Simulation summary

At the rev-vdW-DF2 level, H elimination from adsorbed Si3H8 to adsorbed SiH3SiH2SiH2 on Si-terminated CoSi2(111) carrying 3.4 EtCp/nm² (1.49 nm² cell) (remark: this method missed its lab check on clean surfaces' barriers; the layer has a lower arrangement that the search missed; the barrier may be too high, as the path starts above the reactants' lowest state) shows an activation barrier from the adsorbed reactant of 1.91 eV and an energy of the transition state relative to the gas-phase reactant of 1.47 eV.
According to optB88-vdW//rev-vdW-DF2, the reaction SiH2I2* → SiH2I* + I* on Si-terminated PtSi(011) (axes b < a < c) precovered with 3.8 CH3 per nm² (1.58 nm² cell) (remark: the same calculation in rev-vdW-DF2 missed its lab check on clean surfaces' barriers) has an activation barrier from the adsorbed reactant of 0.19 eV, a reverse activation barrier from the separately adsorbed products of 1.71 eV and an energy of the transition state relative to the gas-phase reactant of -0.52 eV.
According to r2SCAN+rVV10//rev-vdW-DF2, the reaction SiICH3* → SiCH3* + I* on Mo/Si-terminated tetragonal MoSi2(110) (remark: the same calculation in rev-vdW-DF2 missed its lab check; the saddle has no imaginary mode on a rigid slab) has an activation barrier from the adsorbed reactant of 0.02 eV.
According to optB88-vdW//rev-vdW-DF2, the dissociation of SiBr2* into SiBr* and Br* on the Si-terminated HfSi(210) surface (lattice parameters b < c < a) (remark: the same calculation in rev-vdW-DF2 missed its lab check) has an activation barrier from the adsorbed reactant of 0.07 eV and an energy of the transition state relative to the gas-phase reactant of -2.79 eV.
At the optB88-vdW//rev-vdW-DF2 level, the reaction SiHCl3* → SiHCl2* + Cl* on Ni/Si-terminated NiSi(111) precovered with 1.9 Me-amd per nm² (1.54 nm² cell, Me-amd: N,N'-dimethylacetamidinate) (remark: the same calculation in rev-vdW-DF2 missed its lab check on clean surfaces' barriers; the layer rearranges into a higher form than its reference, and a lower one may exist; the search may have missed a lower arrangement of the layer; the path may rise further; only an estimate, as no saddle converged) shows an activation barrier from the adsorbed reactant of 0.86 eV, a reverse activation barrier from the separately adsorbed products of 1.98 eV and an energy of the transition state relative to the gas-phase reactant of 0.08 eV.
According to r2SCAN+rVV10//rev-vdW-DF2, SiH3N(CH3)2(ads) → SiH2N(CH3)2(ads) + H(ads) on Ti5Si3(0001) with mixed Si/Ti termination (remark: the same calculation in rev-vdW-DF2 missed its lab check; run without spin, with rev-vdW-DF2's change with spin added; the program warned about an electronic state; it probably has a faster way to split) has an activation barrier from the adsorbed reactant of 0.37 eV and an energy of the transition state relative to the gas-phase reactant of -2.86 eV.
According to optB88-vdW//rev-vdW-DF2, the reaction Rh(Me-amd)(CO)2* → Rh(Me-amd)(CO)* + CO* on Rh(111) precovered with 1.9 Me-amd per nm² (1.57 nm² cell, Me-amd: N,N'-dimethylacetamidinate) (remark: the same calculation in rev-vdW-DF2 missed its lab check on clean surfaces' barriers) has an activation barrier from the adsorbed reactant of 0.32 eV and an energy of the transition state relative to the gas-phase reactant of -3.12 eV.
According to RPBE//rev-vdW-DF2, the reaction WO2(C2H5)Cl* → WO2Cl* + C2H5* on W(110) has an activation barrier from the adsorbed reactant of 0.86 eV.